Computed values

clean Ir(111) surface, surface Ir atom (bonded to 9 Ir, and to C of the adsorbate; 0.1 Å above the adsorbate-free surface's top heavy atom; one of 2 alike) beside reacted RuCp2 (split into C10H8Ru (on Ir) and 2 × H (on Ir)), adsorbed at an areal density of 0.98/nm² by r2SCAN on r2SCAN+rVV10 geometries (remark: other products may be lower) -> Bader charge of Ir (ground state) 0.10 e, Bader charge of Ir (with the core hole, counting its charge) -0.08 e